{"compound": "stranskiite (Zn2CuAs2O8)", "system": "(001)-oriented surface, 12.6 Å thin film", "method": "PBE+D3(BJ)", "magnetic moment [Bohr magnetons per atom]": 0.08}
{"compound": "orthorhombic CuAu", "space_group": "#59", "system": "(100)-oriented surface, 8.4 Å thin film", "method": "LDA", "remark": "doubtful: it includes the strain energy of another functional's geometry", "surface energy per unit area [J/m²]": 1.71}
{"compound": "monoclinic ordered NiGe0.5Si0.5", "space_group": "#11", "system": "(010)-oriented surface, 6.8 Å thin film", "method": "PW91", "vacuum work function [eV]": 4.43}
{"compound": "monoclinic Cd6SSe2Te3", "space_group": "#8", "method": "GGA-PBE", "a [Å]": 16.66, "b lattice parameter [Å]": 4.505, "lattice parameter c [Å]": 10.71, "density ρ [g/cm3]": 5.351, "⟨dNN⟩ [Å]": 2.698, "β angle of the conventional unit cell [°]": 105.6}
{"compound": "HgZnTe2", "space_group": "R3m", "method": "r²SCAN", "theoretical largest energy gap near the Fermi level [eV]": 0.366, "theoretical E_LUMO − E_HOMO [eV]": 0.366}
{"compound": "beta-nickel hydride", "method": "LDA", "DOS near EF (about ±0.2 eV) [states/eV per atom]": 0.392, "average Fermi velocity [10⁵ m/s]": 4.295}
{"compound": "monoclinic hafnia", "space_group": "#14", "system": "lanthanum at the hafnium position, 1 in every 8 substituted", "method": "GGA-PBEsol", "remark": "doubtful", "substitution energy [eV]": 3.68}
{"compound": "monoclinic LiNbO3 (lithium niobate)", "space_group": "#15", "method": "GGA-PBEsol", "a [Å]": 5.581, "b lattice parameter [Å]": 8.728, "lattice parameter c [Å]": 9.814, "density ρ [g/cm3]": 4.116, "⟨dNN⟩ [Å]": 1.942, "β angle of the conventional unit cell [°]": 93.40, "experimental value": "LiNbO3 (R3c): density 4.63 g/cm³ (single crystal)"}